We ran BEEF-vdW on rev-vdW-DF2 geometries on an ordered monolayer of the phosphonic acid C8H19O3P (R-PO(OH)2 → RPO3H* + ½ H2, R = octyl) on bare Cu(100) (4.51 molecules per nm², 2 per cell) (remark: this kind of calculation missed its lab check; such changes were mostly too negative) and found that its Φ_coated − Φ_uncoated is -0.67 eV.